According to a mean-field microkinetic model on optB88-vdW//rev-vdW-DF2 (worse than guessing on published processes), thermal ALD of ScSi on Sc/Si-terminated ScSi(010) (axes c < a < b) from Sc(MeCp)3, then SiH2I2 (doses: 10 Pa for 2 s then 100 Pa for 10 s, with 5 s purges) (remark: this model missed its lab check; the model has no silicide that is richer in Si; growth from the precursor alone may be false; the precursor already loosens a ligand as it lands; the model has no sink for the precursor's carbon, so any that stays limits growth; some by-products' volatility is assumed; no growth of ScSi; that may be false, as this functional puts deposition too far uphill) has a net Sc GPC at 100 °C of 0.00 atoms/nm².
According to r2SCAN-D4//ωB97X-D3(BJ), the gas-phase dissociative electron attachment e⁻ + AsCl2(NiPr2) → AsCl(NiPr2)⁻ + Cl (remark: not checked against measurements) has a minimum energy thermochemically required for the reaction at 0 K of 1.94 eV.
According to HSE06 on r2SCAN geometries, an O atom (bonded to 1 In, 2 Ga and 1 Zn; 2.64 Å from the defect) at an O vacancy with one H 3.4 Å away (charge -1; as H on metal; the missing O was bonded to 2 Ga and 2 Zn; the metals nearest to the vacant site are Zn at 1.3 Å, Zn at 1.6 Å, Ga at 2.3 Å, In at 2.8 Å and Ga at 3.2 Å) in amorphous InGaZnO$_{4}$ quenched at 3 K/ps (remark: such values missed their lab check; a learned potential made the glass; it may ionize in a larger cell; metals trap two of the electrons, and in HSE06 such forms are almost never as stable as charge +1) has a ¹⁷O quadrupole coupling constant (C_Q) of 3.74 MHz.
At the r2SCAN+rVV10//rev-vdW-DF2 level, (CH$_{3}$)$_{3}$CNH$_{2}$ adsorbed on the Ir(111) surface with 1.9 preadsorbed Cp ligands per nm² (cell cross-section 1.61 nm^2) (remark: the same calculation in rev-vdW-DF2 missed its lab check on clean surfaces; the layer has a lower arrangement that the search missed; the clean surface's cell may differ in width) shows a change in E$_{ads}$ with respect to the pristine surface (positive = less strongly bound) of 0.27 eV.
According to HSE06 ΔSCF on r2SCAN+rVV10 geometries, a Zr atom (bonded to 4 N, and to 3 N of the surface) of intact adsorbed Zr(NEtMe)4 on clean β-Si$_{3}$N$_{4}$(0001) surface (at a coverage of 0.67/nm²) (remark: its lab check passed, but had no case like this; the surface is metastable, as it has a lower form; partly dissociated, with a bond stretched by over 18%; its calibration, in a metal, may not carry over; less sure for a transition metal in a compound) has a Zr 3d5/2 binding energy (referenced to the vacuum level of the adsorbate-free surface, calibrated to one measured line) of 187.16 eV.
At the r2SCAN+rVV10 level, a shorted capacitor of wurtzite Al0.67Sc0.33N (0001) between Pt(111) electrodes (8 cation planes thick, ordered alloy with zigzag chains of the rarer cation, fcc Pt strained to fit the film, abrupt single-domain model, with Ta in place of the metal of the electrode's first plane at its top interface, polarized toward the top interface) (remark: not checked against measurements; an electrode reconstructed) shows a change of the top interface's conduction-band barrier relative to the unmodified interface of -0.40 eV.
At the harmonic transition-state theory on r2SCAN+rVV10//rev-vdW-DF2 level, the splitting of surface-bound SiCl$_{2}$N(CH$_{3}$)$_{2}$ into surface-bound SiClN(CH$_{3}$)$_{2}$ and one chlorine adatom on the nickel/silicon-terminated (010) face of NiSi (b the shortest axis, c the longest) (remark: the same calculation in rev-vdW-DF2 missed its lab check on barriers; the barrier may be too low, as DFT didn't follow the whole path) shows a log10 k$_{fwd}$ (s⁻¹) at 200 °C of 9.7, a log10 k$_{fwd}$ (s⁻¹) at 300 °C of 10.2, a log10 k$_{fwd}$ (s⁻¹) at 400 °C of 10.5 and a log10 of the site-normalized backward rate constant in s⁻¹ at unit coverages, 300 °C of 1.5.
According to optB88-vdW//rev-vdW-DF2, the elementary step Al(CH$_{3}$)$_{3}$Cl* + * → Al(CH$_{3}$)$_{2}$Cl* + CH$_{3}$* on Al-terminated NiAl(100) (remark: this method puts whole depositions too far uphill; a bond is so stretched that an adsorbate may be little more than its pieces) has an energy change of the surface reaction, each species adsorbed on its own of -0.83 eV.
At the HSE06 ΔSCF on r2SCAN+rVV10 geometries level, a C atom (in a molecule with no bond to the surface; bonded to 3 H and C) of intact adsorbed Pt(MeCp)Me3 on hydroxylated α-Al2O3(0001), with 15.3 bridging OH per nm² (coverage 0.73 per nm²) (remark: its lab check passed, but had no case like this) shows a C 1s binding energy (referenced to the vacuum level of the adsorbate-free surface, calibrated to one measured line) of 289.83 eV.
At the CCSD(T)//ωB97X-D3(BJ) level, the gas-phase dissociative electron attachment e⁻ + GaMe2(tBu) → GaMe2⁻ + tBu (remark: not checked against measurements) shows a minimum energy thermochemically required for the reaction at 0 K of 1.81 eV.
According to r2SCAN-D4//ωB97X-D3(BJ), the gas-phase oxidative addition CuCp + H2O → CuHCp(OH) (remark: the same calculation in ωB97M-V missed its lab check on transition metals' reaction enthalpies) has a Δ$_{r}$H(298 K) of -15.7 kJ mol⁻¹.
According to r2SCAN+rVV10, the etch step *OH + *OH → *O + H2O(g) (H2O forming from OH and a neighbouring OH; once the site has reacted with 2 HBr) on bare anatase TiO2(001) (1.28 nm² cell) (remark: the reference surface relaxed to a lower form; the saddle covers only a later part of the step; the surface is metastable, as it has a lower form) has a Bader charge of the reacting H at the TS of 0.64 e.